First-principles data

TiNi2Al3 (space group P4/mmm, #123) / r2SCAN / hyperbolic bandwidth: 0.00 eV / average imaginary part of the interband relative permittivity (800–2500 nm): 33
Sr3Ru2Sn7 (space group Cmmm, #65) / r2SCAN / hyperbolic bandwidth: 0.00 eV / average imaginary part of the interband relative permittivity (800–2500 nm): 35
La2Pt4Ga3P (space group P-4m2, #115) / r2SCAN / hyperbolic bandwidth: 0.00 eV / average imaginary part of the interband relative permittivity (800–2500 nm): 37
Y8GeSe4S3 (space group R-3m, #166) / r2SCAN / hyperbolic bandwidth: 0.00 eV / average imaginary part of the interband relative permittivity (800–2500 nm): 16